* In2PdSn2 (I41/amd, #141): HSE calculated band gap Eg 0.0 eV
* magnesium tin nitride (I-42d, #122): r2SCAN+SOC spin splitting of the valence band 0.00 meV, SOC-induced conduction-band spin splitting 0.00 meV
* Ni2RhSb6 (P-31m), 121Sb Mössbauer spectrum: r²SCAN Sb isomer shift δ (vs. InSb) -0.70 mm/s, signed quadrupole coupling constant (QCC) of Sb -7.93 mm/s, antimony electric field gradient (Vzz) 18.1 ×10²¹ V/m², EFG asymmetry (Sb) 0.17
* NH4ZrF5·H2O (P21/c): r2SCAN+rVV10 density of states effective mass for electrons 27 m0, effective density of states in the conduction band at room temperature 3.5e+21 per cm³, energy distance from the lowest conduction band to the next 0.00 eV, effective hole mass 33 m0, valence band DOS mass 24 m0, valence-band effective DOS at room temperature 3e+21 per cm³